Calculated properties

(101)-oriented alpha-cristobalite SiO2 with 4.9 Q3 Si-OH surface sites per nm², band of the O-H stretch of hydrogen-bonded OH bonded to Si (the higher in wavenumber of 2 such; one mode per cell) at the reacting site after the step O-Ru(C5H5)(CO)2* + H2O → O-Ru(OH)(CO)2* + CpH (earlier: RuCpEt(CO)2 binds at O-H and loses Et as C2H6), 1.6 nm² cell / r2SCAN+rVV10 (remark: the product may have lower forms) / average length of the stretching bonds: 0.972 Å / bond-parallel Cartesian force constant k_∥ between the two bonded atoms: 45.6 eV/Å² / hydrogen-bonded H···O separation: 2.09 Å